First-principles data

gas-phase ligand-exchange reaction RhCl(CO)₂ + Zn(C₂H₅)₂ → Rh(C₂H₅)(CO)₂ + Zn(C₂H₅)Cl by ωB97M-V//ωB97X-D3(BJ) (remark: not checked against measurements) → reaction enthalpy at 298 K -90.3 kJ/mol, Gibbs energy of reaction at 100 °C and 1 bar -82.8 kJ/mol, Gibbs energy of reaction at 200 °C and 1 bar -81.0 kJ/mol, Gibbs energy of reaction at 300 °C and 1 bar -79.4 kJ/mol, Gibbs energy of reaction at 400 °C and 1 bar -77.8 kJ/mol
the gas-phase reaction Al(CH3CH2CH2CH2)(CH3)2 → Al(CH3) + CH3CH2CH2CH2CH3 by RPBE//PBE0-D3(BJ) (remark: not checked against measurements) → reaction enthalpy at 298 K 111.5 kJ/mol